Computed values

TiHfSi [F-43m] by GGA-PBE -> energy of formation 0.52 eV per atom
HfSnSe2Te2, sheet by SevenNet-l3i5 (machine-learned potential) -> energy of formation -0.64 eV per atom
W₂MnAgO₈ [C2/c] by PBE+U -> energy of formation -1.90 eV per atom
GeRuSi [F-43m] by SevenNet-l3i5 (machine-learned potential) -> energy of formation -0.22 eV per atom